Relaxed structures from a DFT study of the reaction SiH2Cl2* → SiHCl2* + H* on Ru/Si-terminated CsCl-type RuSi(110) precovered with 3.1 PF3 per nm²

They can include metastable forms and reference structures, such as a clean host or a free molecule. Learned potentials proposed many of the starting structures, and made any amorphous part.

A slab (F9P3Ru32Si32), relaxed in rev-vdW-DF2 with the first 32 atoms held:
76
Lattice="10.1525 0 0 -3.3842 9.5719 0 0 0 22.5" pbc="T T F"
Ru 0.846 1.196 6
Si 3.384 1.196 6
Ru 5.922 1.196 6
Si 8.46 1.196 6
Si 0 3.59 6
Ru 2.538 3.59 6
Si 5.076 3.59 6
Ru 7.614 3.59 6
Ru -0.846 5.982 6
Si 1.692 5.982 6
Ru 4.23 5.982 6
Si 6.768 5.982 6
Si -1.692 8.375 6
Ru 0.846 8.375 6
Si 3.384 8.375 6
Ru 5.922 8.375 6
Si 0 0 8.072
Ru 2.538 0 8.072
Si 5.076 0 8.072
Ru 7.614 0 8.072
Ru -0.846 2.393 8.072
Si 1.692 2.393 8.072
Ru 4.23 2.393 8.072
Si 6.768 2.393 8.072
Si -1.692 4.786 8.072
Ru 0.846 4.786 8.072
Si 3.384 4.786 8.072
Ru 5.922 4.786 8.072
Ru -2.538 7.179 8.072
Si 0 7.179 8.072
Ru 2.538 7.179 8.072
Si 5.076 7.179 8.072
Ru 0.788 1.237 10.148
Ru 5.871 1.24 10.132
Ru 2.591 3.546 10.132
Ru 7.672 3.549 10.148
Ru -0.904 6.017 10.132
Ru 4.224 5.987 10.089
Ru 5.981 8.342 10.132
Ru 0.852 8.371 10.089
Si 3.373 1.174 10.165
Si 8.443 1.172 10.177
Si 0.017 3.614 10.174
Si 5.089 3.614 10.166
Si 1.694 5.986 10.165
Si 6.751 5.965 10.165
Si -1.673 8.396 10.166
Si 3.381 8.371 10.167
Ru 2.546 0.003 12.108
Ru 0.864 4.811 12.091
Ru 5.921 4.795 12.108
Ru 2.536 7.177 12.126
Ru 4.214 9.547 12.095
Si 1.692 2.412 12.214
Si 6.763 2.365 12.215
Si -1.674 4.792 12.214
Si 6.744 9.558 12.215
Ru 4.234 2.399 12.333
Si 3.376 4.81 12.271
Ru -2.533 7.182 12.333
Si 0.025 7.179 12.272
Si 5.045 7.173 12.268
Si 1.696 9.541 12.268
Ru -0.846 2.396 12.363
P -0.829 2.41 14.581
P 4.256 2.427 14.55
P -2.525 7.213 14.55
F -0.055 3.554 15.34
F 4.938 3.644 15.291
F 6.309 7.55 15.348
F -1.565 8.22 15.298
F -0.222 1.184 15.371
F 4.962 1.269 15.356
F 2.894 2.428 15.351
F 7.962 2.51 15.376
F 8.02 5.91 15.353
